MnKF6 [P-1] | r2SCAN+U | energy above the ground-state hull: 50 meV atom⁻¹ | theoretical density: 3.19 g cm⁻³
RhZnF6 [P-31c] | r2SCAN | mean Zn Bader volume: 8.5 Å3 | mean Rh Bader volume: 10.4 Å3 | mean F Bader volume: 12.9 Å3
InAuNb2 [I4/mmm] | r2SCAN | DOS at EF with SOC: 0.67 per eV per atom
Cs3LaAc2O6 [C2/m] | r2SCAN | CBM effective mass: 0.56 m0
CrLa2CaO6 [P-1] | r2SCAN+U | shortest Cr–O bond length: 1.89 Å | shortest Ca–O bond length: 2.23 Å | shortest La–O bond length: 2.40 Å
AlZnBS4 [I-4] | r2SCAN | principal EFG component Vzz at the Zn site: 1.90 ×10²¹ V/m² | asymmetry parameter of the electric field gradient at Zn: 0.00 | modulus of the zinc nuclear quadrupole coupling e²Qq/h: 5.59 MHz | highest NQR transition frequency for Zn: 1.68 MHz | principal EFG component Vzz at the Al site: 0.43 ×10²¹ V/m² | asymmetry parameter of the electric field gradient at Al: 0.00
Pd3Se4 [Fd-3m] | r2SCAN | C_abs/V of a small sphere in water (400–700 nm): 19 μm²/μm³ | C_abs/V of a small sphere in water (700–1350 nm): 4.6 μm²/μm³
FeNi2P [Pnma] | r2SCAN | g(EF): 0.41 per eV per atom